We ran DD-RSH-CAM on a Si atom occupying a Se lattice site (SiSe) in rocksalt lead selenide (remark: this charge state isn't settled) and found that its shortest Si–Se separation, defect charge +4 is 2.39 Å, its off-centre displacement of the Si atom at charge +4 is 2.55 Å, its shortest Si–Pb separation, defect charge -2 is 2.85 Å and its off-centre displacement of the Si atom at charge -2 is 0.01 Å.